Rb2NaNbOF5 (I4mm, no. 107), Cl_F (4-fold site), 1 in 20 by PBEsol (remark: doubtful: the average over energy may be far from the value at the Fermi level itself, and can even change the other way) → density of states within about 0.4 eV of the Fermi level 0.289 states/eV per atom